Q: What does HISS give for O-site N near the a-HfO₂/a-InGaZn₄O₇ interface (mixed Ga/In/Zn coordination (1/1/2), 1.9 Å inside a-InGaZn₄O₇ from interface 2) (remark: one site in one model; includes a wider rearrangement of the stack; not converged with the cell's size; the same calculation in HSE06 missed its lab check)?
A: The U_eff = E(q+1) + E(q−1) − 2E(q) at q = +2 is -1.67 eV, the U_eff = E(q+1) + E(q−1) − 2E(q) at q = +1 is -0.56 eV and the U_eff = E(q+1) + E(q−1) − 2E(q) at q = 0 is 0.67 eV.

Task: estimate the r²SCAN result for a Ga atom (bonded to 4 O; 2.64 Å from the defect) at an O vacancy (charge +2; the missing O was bonded to 2 Ga and 1 Zn; nearest metals Ga at 1.9 Å, Zn at 2.1 Å, Ga at 2.6 Å, Ga at 3.2 Å and Zn at 3.3 Å) in amorphous phase of In-Ga-Zn-O with 1:3:2 cation stoichiometry (remark: not checked against measurements; a learned potential made the glass; without the cell's charged background, about 0.2 eV higher per unit of positive charge; with the core hole its sign may differ).
Answer: initial-state Ga 1s core-level binding energy shift relative to the Ga average in the defect-free film 0.06 eV and defect-induced initial-state shift in the Ga 1s binding energy of the same atom 0.14 eV

Task: estimate the r2SCAN with a full core hole result for an O atom (neighbours Ga at 1.81 Å (which has 4 O), Ga at 1.93 Å (5 O), Zn at 1.97 Å (4 O); 2.85 Å from the defect) at an O vacancy (charge +2; the missing O was bonded to 2 Ga and 1 Zn; nearest metals Ga at 1.6 Å, Ga at 2.4 Å, Zn at 2.8 Å, Ga at 3.4 Å and Ga at 3.6 Å) in amorphous GaZnO_x (Ga/Zn = 5/1) (1 eV broadening, energies calibrated against the measured ZnO peak) (remark: such values missed their lab check; a learned potential made the glass).
Answer: O K-edge onset energy (σ = 0.25 Mb) 532.56 eV, intensity-weighted mean energy of the O K-edge absorption (528–548 eV) 538.44 eV, O K-edge NEXAFS peak position (1st of 3) 534.6 eV, O K-edge photoabsorption peak location (no. 2 of 3) 539.6 eV and oxygen K-edge NEXAFS peak position (3rd peak out of 3) 541.3 eV

Task: estimate the HSE06 on r2SCAN geometries result for a Zn atom (bonded to 4 O; 3.49 Å from the defect) at interstitial H (charge -1; as a hydroxyl; nearest metals Zn at 2.5 Å, Zn at 2.7 Å, In at 2.7 Å, In at 3.0 Å and In at 3.0 Å) in amorphous In-Zn oxide (In:Zn = 2:1) (remark: such values missed their lab check; a learned potential made the glass; the structure isn't a minimum in HSE06; it may ionize in a larger cell; metals trap two of the electrons, and in HSE06 such forms are almost never as stable as charge +1; includes a lasting rearrangement of the glass).
Answer: ⁶⁷Zn quadrupole coupling constant (C_Q) -24.4 MHz

Task: estimate the PBEsol on rescaled r2SCAN geometries result for an extra Cl atom in amorphous Ti42Si8N50 (in one cell, at the most stable site, with nearby atoms Ti 2.45, Ti 2.50, Ti 2.56, Ti 2.60, N 2.78, Si 2.81 Å away, without zero-point energy) (remark: not checked against measurements; a most stable site has a host atom moved to another place, and a lower one may have been missed; a learned potential made the glass).
Answer: energy change per atom on dissolving from Cl₂ gas into the most stable site -1.94 eV

Q: What does HSE06 on r2SCAN geometries give for an O atom (bonded to 1 In and 3 Zn; 3.30 Å from the defect) at interstitial H (charge -1; as H on metal; nearest metals Zn at 1.6 Å, In at 1.9 Å, Zn at 2.1 Å, Zn at 2.6 Å and Zn at 3.2 Å) in amorphous InZnO_x (In/Zn = 1/2) (remark: such values missed their lab check; a learned potential made the glass; usually not the lowest form at this charge)?
A: The ¹⁷O NMR quadrupolar coupling parameter C_Q is -2.63 MHz.

Task: estimate the harmonic transition-state theory on r2SCAN+rVV10//rev-vdW-DF2 result for O abstraction from HCHO* to give CH₂* and O* on Mo(110) bearing 1.7 PhEt per nm² (1.75 nm² cell, PhEt: ethylbenzene) (remark: the same calculation in rev-vdW-DF2 missed its lab check on clean surfaces' barriers; the search may have missed a lower arrangement of the layer; any barrier to entering the layer is left out).
Answer: log10 of the probability of reaction per impinging gas molecule at 300 °C, provided the layer does not block it 0.0

Task: estimate the HSE result for the Mg(Al)-F(O) associate in θ-Al₂O₃ (charge -1, spin 1/2, on the O site with 3 Al at a mean 1.83 Å and the Al site with 6 O at a mean 1.93 Å, about C1 symmetry, nucleus: Al with 4 O at 1.74 to 1.84 Å, 2.63 Å from the atom with the most spin) (remark: this charge is never the stable one; the isotropic part lacks core polarization).
Answer: principal ²⁷Al hyperfine coupling of smallest magnitude 147 MHz, intermediate-magnitude principal component of A(²⁷Al) 147 MHz and aluminum-27 A-tensor principal value with the largest magnitude 188 MHz